reaction N2H4* → 2 NH2* on Ru(0001) precovered with 3.1 Me-amd per nm², 1.59 nm² cell, Me-amd: N,N'-dimethylacetamidinate by RPBE//rev-vdW-DF2 (remark: the reactant is unbound in this method, so this means little) => activation energy from the adsorbed reactant 0.63 eV
SiH₃Cl* → SiH₂Cl* + H* on Si-terminated NbSi₂(10-12) with 13.7 Si/nm² preadsorbed, 1.53 nm² cell by rev-vdW-DF2 (remark: this method missed its lab check on clean surfaces' barriers; the layer has a lower arrangement that the search missed) => activation energy from the adsorbed reactant 0.50 eV, energy of the activated complex relative to the reactant in the gas phase 0.11 eV
AlHCl₂* → AlHCl* + Cl* on the Al-terminated NiAl(100) surface by r2SCAN+rVV10//rev-vdW-DF2 (remark: the same calculation in rev-vdW-DF2 missed its lab check) => activation energy from the adsorbed reactant 0.24 eV, energy of the activated complex relative to the reactant in the gas phase -2.54 eV
the reaction Rh(C2H4)2(acac)* → Rh(CH3C(O)CHC(CH2)O)(C2H4)2* + H* on Rh(211) precovered with 4.5 Si per nm², 1.78 nm² cell, acac: acetylacetonate by rev-vdW-DF2 (remark: this method missed its lab check on clean surfaces' barriers) => activation energy from the adsorbed reactant 0.58 eV, energy of the activated complex relative to the reactant in the gas phase -2.34 eV
CH₃OH* → CH₃* + OH* step on acac-precovered Ir(211) (1.6 acac nm⁻²), 1.82 nm² cell, acac: acetylacetonate by rev-vdW-DF2 (remark: this method missed its lab check on clean surfaces' barriers; the layer has a lower arrangement that the search missed; the barrier may be too high, as the path starts above the reactants' lowest state; the search may have missed a lower arrangement of the layer) => activation energy from the adsorbed reactant 1.79 eV, reverse barrier referenced to the products adsorbed separately 2.58 eV, energy of the activated complex relative to the reactant in the gas phase 0.70 eV
the reaction Zr(CH2)* → Zr* + CH2* on Al-terminated D023-ZrAl3(110) by optB88-vdW//rev-vdW-DF2 (remark: the same calculation in rev-vdW-DF2 missed its lab check) => activation energy from the adsorbed reactant 0.84 eV
the reaction Al(CH3)F* → AlF* + CH3* on Pt(111) by rev-vdW-DF2 (remark: this method missed its lab check; a bond is so stretched that an adsorbate may be little more than its pieces) => activation energy from the adsorbed reactant 0.00 eV
the reaction SiF3CH3* → CH3* + SiF3* on Si-terminated ZrSi2(021) (axes c < a < b) by r2SCAN+rVV10//rev-vdW-DF2 (remark: the same calculation in rev-vdW-DF2 missed its lab check) => activation energy from the adsorbed reactant 1.45 eV, energy of the activated complex relative to the reactant in the gas phase 1.13 eV
dissociation of adsorbed Al(CH₃)F₂ into adsorbed AlF₂ and CH₃ on the Al-terminated Ni₂Al₃(10-11) surface by r2SCAN+rVV10//rev-vdW-DF2 (remark: the same calculation in rev-vdW-DF2 missed its lab check) => activation energy from the adsorbed reactant 0.90 eV, energy of the activated complex relative to the reactant in the gas phase -1.68 eV
the reaction Mo((CH3)3CN)2Cl2* → Mo((CH3)3CN)Cl2* + (CH3)3CN* on Mo(110) precovered with 11.4 H per nm², 1.75 nm² cell by RPBE//rev-vdW-DF2 => activation energy from the adsorbed reactant 0.92 eV, energy of the activated complex relative to the reactant in the gas phase 0.04 eV, transition-state destabilisation relative to the clean surface, both energies referenced to the gas (positive = less stable) 1.61 eV
Hf(CH₂)(CH₃)* dissociation into Hf(CH₃)* + CH₂* on the silicon-terminated (210) surface of HfSi (b < c < a setting) by r2SCAN+rVV10//rev-vdW-DF2 (remark: the same calculation in rev-vdW-DF2 missed its lab check) => activation energy from the adsorbed reactant 1.35 eV
cleavage of SiH₂Cl₂* into SiHCl₂* and H* on the (100) face of Co/Si-terminated CoSi predosed with 2.6 acac per square nanometre, 1.56 nm² cell, acac: acetylacetonate by rev-vdW-DF2 (remark: this method missed its lab check on clean surfaces' barriers; it may split as it lands) => activation energy from the adsorbed reactant 0.26 eV
reaction Cu(hfac)(cod)* → Cu(cyclo[CH2CH2CHCHCH2CHCHCH])(hfac)* + H* on Al-terminated θ-CuAl2(001) precovered with 1.6 hfac per nm², 1.83 nm² cell, cod: 1,5-cyclooctadiene, hfac: hexafluoroacetylacetonate by rev-vdW-DF2 (remark: this method missed its lab check on clean surfaces' barriers; the surface itself rearranges; the layer rearranges into a higher form than its reference, and a lower one may exist; an adsorbed state may be short-lived; it may split as it lands; the barrier may be far too high, as the path may not begin at the reactant's lowest pose; the barrier may be too low, as DFT didn't follow the whole path) => activation energy from the adsorbed reactant 1.95 eV
reaction Si2H6* → SiH3SiH2* + H* on Si-terminated MnP-type RhSi(011) (axes b < a < c) precovered with 4.4 PF3 per nm², 1.58 nm² cell by rev-vdW-DF2 (remark: this method missed its lab check on clean surfaces' barriers; an adsorbed state may be short-lived) => activation energy from the adsorbed reactant 0.12 eV, reverse barrier referenced to the products adsorbed separately 0.47 eV
elementary step SiClCH₂CHCH₂* → CH₂CHCH₂* + SiCl* on CoSi₂(110) with mixed Co/Si termination by r2SCAN+rVV10//rev-vdW-DF2 (remark: the same calculation in rev-vdW-DF2 missed its lab check; the surface itself rearranges) => activation energy from the adsorbed reactant 1.07 eV
reaction Al(C2H5)(Cp)* → Al(C2H5)* + (Cp)* on Al/Cu-terminated η2-CuAl(001) (axes b < c < a) by rev-vdW-DF2 (remark: this method missed its lab check) => activation energy from the adsorbed reactant 0.03 eV